Calculated properties

When a neutral vacancy on the nickel sublattice in RuNi4 (I4/m, No. 87) (in the ruthenium-rich limit, using a cell of 30 atoms) is calculated with r2SCAN+rVV10, the E_f is 1.85 eV.
We ran r²SCAN on the (010) face of Cs4RuO4 (C2/m, No. 12) (9.9 Å slab) and found that its surface energy per unit area is 0.46 J/m2.
When Rb4HfTe4 (I-42m, No. 121) is calculated with GGA-PBEsol, the arithmetic mean of the Voigt and Reuss shear moduli is 5.78 GPa, the polycrystalline Young's modulus (Hill) is 15.23 GPa, the C11 is 22.95 GPa, the C12 is 9.30 GPa and the C13 is 7.33 GPa.
We ran MACE-MPA-0 (machine-learned potential) on Zn3Se2Te (I-4m2) and found that its C44 is 31.46 GPa, its Poisson's ratio (Voigt–Reuss–Hill average) is 0.308, its polycrystalline longitudinal sound velocity is 3.951 km s⁻¹, its polycrystalline transverse sound velocity is 2.082 km s⁻¹ and its Debye temperature from elastic wave velocities is 234.7 K.
When a neutral vacancy on the rhodium sublattice in NbRhCo2 (P4/mmm, No. 123) (32 atoms per supercell) is calculated with r²SCAN, the density of states N(E) averaged over approximately EF ± 0.4 eV is 0.856 states/eV per atom.
We ran GGA-PBEsol on the (100) face of V2WCr3 (Cmmm, No. 65) (4.1 Å slab) and found that its workfunction is 4.75 eV.
When iron at the cadmium position in CdCN2 (R-3m, No. 166) (1 out of 13) is calculated with PET-OMat-S (machine-learned potential), the substitutional energy is 0.91 eV.
When titanium at the manganese position (site 1 of 2) in Mn3Co4Si (I4/mmm, No. 139) (1 out of 12) is calculated with vdW-DF2, the density of states N(E) averaged over approximately EF ± 0.4 eV is 0.600 states/eV per atom, the spin polarisation near the Fermi level is 69.84 %, the total spin magnetic moment of the cell is 48.85 μB and the largest atomic spin magnetic moment is 2.936 μB.